Simulation summary

## Ge, nearest-neighbor Va<sub>Ge</sub>–H<sub>i</sub> pair, at the measured lattice, charge -1, atom: Ge with 3 Ge at 2.48 to 2.51 Å, 2.0 Å from the defect
PBEsol ΔSCF on r2SCAN geometries results
remark: such values missed their lab check; the ground state's spin is unsure; one k-point can split like atoms by about 0.3 eV
Ge 2p BE shift vs. pristine crystal: -0.83 eV